DFT results

PET-OMAD-S (machine-learned potential) predicts that MgScZnSn (space group No. 216) has a heat of formation of -0.29 eV atom⁻¹.

DFT (PBEsol) gives SrCu2Al3 (space group No. 191) a heat of formation of -0.30 eV atom⁻¹.

DFT (PBEsol) predicts that TeSeO4 (space group No. 26) (remark: doubtful: it includes the strain energy of another functional's geometry) has a heat of formation of -0.77 eV atom⁻¹.

hybrid DFT (HSE06) predicts that LuNa2GaS4 (space group No. 82) has a heat of formation of -1.41 eV atom⁻¹.

In experiments on KAlSiO4 (kalsilite, P63), the formation enthalpy is -2114.5 kJ/mol (298 K). DFT (r2SCAN) predicts that KAlSiO4 (space group I-4) has a heat of formation of -3.01 eV atom⁻¹.

DFT (PBEsol) gives YAuSSe (space group Cmm2) a heat of formation of -1.21 eV atom⁻¹.

DFT (r2SCAN) gives V6Ge2P (space group No. 189) a heat of formation of -0.53 eV atom⁻¹.

MACE-MPA-0+D3(BJ) (machine-learned potential) gives BiSbO4 (space group No. 36) a heat of formation of -1.62 eV atom⁻¹.

DFT-LDA gives SrScCuTe3 (space group No. 63) a heat of formation of -1.15 eV atom⁻¹.

BLYP gives MnCu2Ga (space group P4/mmm) (remark: not the ground state; doubtful: it includes the strain energy of another functional's geometry) a heat of formation of 0.05 eV atom⁻¹.

rev-vdW-DF2 predicts that ordered GaTe0.5Se0.5 (space group No. 160) has a heat of formation of -0.42 eV atom⁻¹.

DFT (r2SCAN) gives SrGeCl (space group No. 166) a heat of formation of -1.64 eV atom⁻¹.

RPA@r²SCAN predicts that Ta2TiC3 (space group No. 139) has a heat of formation of -0.84 eV atom⁻¹.

hybrid DFT (HSE06) gives Cs3KAu2AsP (space group No. 6) a heat of formation of -0.50 eV atom⁻¹.

TPSS gives CsCd4As3 (space group P4/mmm) (remark: doubtful: it includes the strain energy of another functional's geometry) a heat of formation of -0.24 eV atom⁻¹.

PET-OMat-S (machine-learned potential) gives TaPt2Al (space group No. 123) a heat of formation of -0.81 eV atom⁻¹.

MACE-MPA-0 (machine-learned potential) gives CdTiN2 (space group No. 166) a heat of formation of -0.62 eV atom⁻¹.

DFT (r2SCAN) gives Sr2YScPt4Zn2 (space group No. 21) a heat of formation of -0.95 eV atom⁻¹.

DFT (PBEsol) predicts that BeAg2TiO4 (space group No. 121) has a heat of formation of -1.77 eV atom⁻¹.

rev-vdW-DF2 predicts that ordered Hf0.25Zr0.75Cl2 (space group No. 160) (remark: doubtful: it includes the strain energy of another functional's geometry) has a heat of formation of -1.85 eV atom⁻¹.

MACE-MPA-0+D3(BJ) (machine-learned potential) predicts that LiGaSTe (space group No. 9) has a heat of formation of -0.83 eV atom⁻¹.

DFT (r2SCAN) predicts that W3MoGeSi7 (space group P4mm) has a heat of formation of -0.30 eV atom⁻¹.

MS2 predicts that GaAl5PAs5 (space group No. 156) has a heat of formation of -0.57 eV atom⁻¹.

optB88-vdW gives CsCaAs (space group No. 129) a heat of formation of -1.00 eV atom⁻¹.

DFT-LDA predicts that La3In2Ga (space group P-3m1) (remark: doubtful: it includes the strain energy of another functional's geometry) has a heat of formation of -0.52 eV atom⁻¹.

DFT (PBEsol) gives Y2CuTe (space group No. 160) a heat of formation of -0.70 eV atom⁻¹.

SevenNet-0 (machine-learned potential) predicts that NbRh2Cu (space group P4/mmm) has a heat of formation of -0.33 eV atom⁻¹.

rMS-RPBEl predicts that MoGeO2 (space group No. 166) (remark: doubtful: it includes the strain energy of another functional's geometry) has a heat of formation of -1.04 eV atom⁻¹.

r²SCAN-L gives Rh2CuAl (space group No. 225) a heat of formation of -0.53 eV atom⁻¹.

DFT (r2SCAN) predicts that Cu3NCl2I (space group Pm) has a heat of formation of -0.13 eV atom⁻¹.

DFT-LDA predicts that GaB4As4Sb (space group No. 44) has a heat of formation of 0.10 eV atom⁻¹.

PET-OMAD-S (machine-learned potential) gives Sn2AsI (space group R-3m) a heat of formation of -0.25 eV atom⁻¹.